DFT results

Compound & Space group & Case & Method & Result \\
\hline
Zr$_2$MoPd & Fm-3m & (110)-oriented surface & the study of adsorption in HSE06 (starting from r2SCAN's structures) & adsorption energy of CO by HSE06 -2.619 eV \\
In$_2$Ga$_3$P$_3$S$_3$ & Cm & (010)-oriented surface, slab: large & the study of adsorption in HSE06 (starting from r2SCAN's structures) & adsorption energy of CO by HSE06 -0.19 eV \\
PbZn$_2$GeN$_4$ & Pmn2$_1$ & (010)-oriented surface & the study of adsorption in HSE06 (starting from r2SCAN's structures) & adsorption energy of CO by HSE06 -1.37 eV \\
elpasolite cesium silver bismuth chloride & - & (110)-oriented surface & the study of adsorption in HSE06 (starting from r2SCAN+rVV10's structures) & adsorption energy of CO by HSE06 -0.212 eV \\
NbMoB$_3$ & Cmcm & (131)-oriented surface & the study of adsorption in HSE06 (starting from r2SCAN's structures) & adsorption energy of CO by HSE06 -1.458 eV \\
Hf$_6$PtAl$_2$ & P-62m & (11-21)-oriented surface & the study of adsorption in HSE06 (starting from r2SCAN's structures) & adsorption energy of CO by HSE06 -3.602 eV \\
chalcopyrite MgSnP$_2$ & - & (001)-oriented surface, slab: large & the study of adsorption in HSE06 (starting from r2SCAN's structures) & adsorption energy of CO by HSE06 -0.26 eV \\
SiTeS & P2$_1$/c & (100)-oriented surface & the study of adsorption in HSE06 (starting from r2SCAN+rVV10's structures) & adsorption energy of CO by HSE06 0.01 eV \\
SrCrReO$_6$ & P312 & (0001)-oriented surface & the study of adsorption in HSE06 (starting from r2SCAN's structures) & adsorption energy of CO by HSE06 -0.27 eV \\
Ag2HgSnTe4 & I-42m & (001) surface & the study of adsorption in HSE06 (starting from r2SCAN+rVV10's structures) & adsorption energy of CO by HSE06 -0.02 eV \\
Sc3MoN4 & P2/c & (10-1) surface & the study of adsorption in HSE06 (starting from r2SCAN's structures) & adsorption energy of CO by HSE06 -0.97 eV \\
LaRhPdGe$_2$ & I-4m2 & (103)-oriented surface & the study of adsorption in HSE06 (starting from r2SCAN's structures) & adsorption energy of CO by HSE06 -1.234 eV \\
Hf$_3$Nb$_2$Ga$_3$ & P6$_3$/mcm & (10-10)-oriented surface & the study of adsorption in HSE06 (starting from r2SCAN's structures) & adsorption energy of CO by HSE06 -3.02 eV \\
KZnScTe$_3$ & Cmcm & (010)-oriented surface & the study of adsorption in HSE06 (starting from r2SCAN+rVV10's structures) & adsorption energy of CO by HSE06 -0.14 eV \\
NaErP2S6 & P-1 & (011) surface & the study of adsorption in HSE06 (starting from r2SCAN+rVV10's structures) & adsorption energy of CO by HSE06 -0.37 eV \\
spiroffite-type Co$_2$Te$_3$O$_8$ & - & (111)-oriented surface & the study of adsorption in HSE06 (starting from r2SCAN's structures) & adsorption energy of CO by HSE06 -0.50 eV; adsorption energy of H2O by HSE06 -0.75 eV; adsorption energy of CO less that of H2O by HSE06 0.25 eV \\
chalcopyrite BeSiAs2 & I-42d & (110) surface & the study of adsorption in HSE06 (starting from r2SCAN's structures) & adsorption energy of CO by HSE06 -0.71 eV \\
Ti$_3$Sn$_7$O$_{20}$ & Cmmm & (010)-oriented surface & the study of adsorption in HSE06 (starting from r2SCAN's structures) & adsorption energy of CO by HSE06 -0.36 eV \\
TiW7 & P4/mmm & (100) surface & the study of adsorption in HSE06 (starting from r2SCAN's structures) & adsorption energy of CO by HSE06 -2.992 eV \\
Mg$_2$CdTeSe$_2$ & Cmc2$_1$ & (110)-oriented surface & the study of adsorption in HSE06 (starting from r2SCAN+rVV10's structures) & adsorption energy of CO by HSE06 -0.37 eV \\
BiTeSe & C2/m & (20-1)-oriented surface & the study of adsorption in HSE06 (starting from r2SCAN's structures) & adsorption energy of CO by HSE06 -0.09 eV \\
CuInSiTe$_4$ & I-4 & (100)-oriented surface & the study of adsorption in HSE06 (starting from r2SCAN's structures) & adsorption energy of CO by HSE06 -0.58 eV \\
InAlP$_2$ & P-4m2 & (112)-oriented surface & the study of adsorption in HSE06 (starting from r2SCAN's structures) & adsorption energy of CO by HSE06 -0.50 eV \\
Ga$_4$GeSb$_2$Se & I-4 & (100)-oriented surface, slab: large & the study of adsorption in HSE06 (starting from r2SCAN+rVV10's structures) & adsorption energy of CO by HSE06 -0.35 eV \\